DFT results

Formula & Case & Method & Remark & C_Q (e²qQ/h) of ¹⁷O [MHz] \\
\hline
a-InGaO (In:Ga = 1:5) & O atom (bonded to 3 Ga; 1.93 Å from the defect) at an O vacancy (charge +2; the missing O was bonded to 3 Ga; nearest metals Ga at 2.2 Å, Ga at 2.6 Å, Ga at 2.9 Å, Ga at 3.1 Å and Ga at 3.1 Å) & LAK on r2SCAN geometries & such values missed their lab check; a learned potential made the glass & 5.00 \\
a-InGaO (In:Ga = 2:1) & O atom (bonded to 1 In and 2 Ga; 2.52 Å from the defect) at an O vacancy holding two H (charge +2; as one H on metal and a hydroxyl; the missing O was bonded to 1 In and 2 Ga; nearest metals Ga at 2.0 Å, Ga at 2.1 Å, In at 2.4 Å, In at 3.0 Å and Ga at 3.7 Å) & HSE06 on r2SCAN geometries & such values missed their lab check; a learned potential made the glass & 5.32 \\